First-principles data

Formula & Space group & Functional & Computed minimum direct band gap [eV] & Computed E$_g$^SOC [eV] \\
\hline
BaCu$_2$TiS$_4$ & I222, #23 & HSE & 1.70 & 1.70 \\